DFT results

compound  symmetry  theory  wavelength (dip in reflectance) [nm]  reflectance (dip in reflectance) [%]
Tm5Mg24  I-43m  r²SCAN  510  68